DFT results

| Formula | Space group | Method | Shear modulus G [GPa] | Modulus of elasticity [GPa] | measured |
|---|---|---|---|---|---|
| tetragonal Ba4Bi2O | I4mm | r2SCAN+rVV10 | 20 | 50 | - |
| rhombohedral Ag3MoO3F3 | R3 | r²SCAN | 11 | 31 | - |
| tetragonal CdIn2SnAs4 | I-42m | r²SCAN | 27 | 70 | - |
| orthorhombic NbNiH3 | Cmcm | r²SCAN | 70 | 186 | - |
| tetragonal Li2CaSiO4 | I-42m | r²SCAN | 60 | 151 | - |
| Ho3Fe2Ge4 | C2/m | r²SCAN | 51 | 130 | - |
| pyrochlore Gd2Mo2O7 | - | r²SCAN | 86 | 225 | - |
| cubic Cr3Si | Pm-3n | PBEsol | 167 | 414 | shear modulus = 137 GPa, Young's modulus = 350 GPa |
| CaF2-type UN2 | - | r²SCAN | 102 | 272 | - |
| tetragonal NiRh3 | I4/mmm | r²SCAN | 132 | 339 | - |
| trigonal Ge3TeSe2 | P3m1 | r2SCAN+rVV10 | 27 | 67 | - |
| orthorhombic MgTiVO4 | Imma | r2SCAN+U | 72 | 191 | - |
| orthorhombic TmNiAl2 | Cmcm | r²SCAN | 67 | 167 | - |
| cubic Pt7Cu | Fm-3m | r²SCAN | 76 | 209 | - |
| orthorhombic CaMoO3 | Pnma | PBEsol | 76 | 200 | - |
| tetragonal SrPd2As2 | I4/mmm | r²SCAN | 38 | 99 | - |